Formula & Case & Method & Remark & Result \\
\hline
W (110), bare & reaction MoCl5 → MoCl4* + Cl* at a full inhibitor layer of benzaldehyde (bound by benzaldehyde → C7H5O* + ½ H2; 2.0 per nm²), less one molecule per cell,, surface cell area 1.48 nm², p = 10 Pa & transition-state theory on rev-vdW-DF2//r²SCAN+rVV10 & not checked against measurements; its electronic state is in doubt; the product can fall back, so it assumes a further step that takes 1 s; with estimated vibrations & log10 of the net rate per site in s⁻¹, ignoring competing reactions (250 °C) 0.1; log10 of the net rate per site in s⁻¹, ignoring competing reactions (400 °C) 0.3; log10 of the net rate per site in s⁻¹, ignoring competing reactions (550 °C) 0.4 \\
sapphire (Al2O3) & Cl on the O site adjacent to interstitial H (Cl_O–H_i), charge +1, spin 1/2, about C1 symmetry, nucleus: O with 4 Al at 1.87 to 1.99 Å and 1 H at 2.00 Å, 2.0 Å from the atom with the most spin & r²SCAN on HSE06 geometries & this charge is never the stable one & quadrupole coupling eQVzz/h of ¹⁷O 2.12 MHz; net spin on the atom (in its Voronoi cell) 0.059 electrons \\